DFT results

(110) Sr$_2$MgZn surface [P4/mmm, tetragonal], 8.2 Å film by DFT-r2SCAN => E$_{surf}$ 0.55 J m-2
(010) MgY$_2$Te$_4$ surface [C2/m, monoclinic], 4.3 Å film by SCAN+rVV10 (remark: doubtful: it includes the strain energy of another functional's geometry) => E$_{surf}$ 0.44 J m-2
(11$\bar{2}$0) Zr$_2$O surface [P$\bar{3}$m1, trigonal], 8.2 Å film by r2SCAN+rVV10 => E$_{surf}$ 2.14 J m-2
(010) CaAs$_2$ surface [P2$_1$/m, monoclinic], 7.5 Å film by DFT-r2SCAN => E$_{surf}$ 0.67 J m-2